{"compound": "(CH3)2NNH2* → N(CH3)2* + NH2* step on acac-precovered Ru(0001) (2.5 acac nm⁻²)", "system": "1.59 nm² cell, acac: acetylacetonate", "method": "rev-vdW-DF2", "remark": "this method missed its lab check on clean surfaces' barriers; any barrier to entering the layer is left out", "transition-state energy referenced to the vapor-phase reactant [eV]": -0.61}